Within SCAN, SnSi5 [P3m1, No. 156] (+3% (0001) biaxial strain, out-of-plane dimension fixed) is found to have a calculated minimum direct energy gap of 0.499 eV.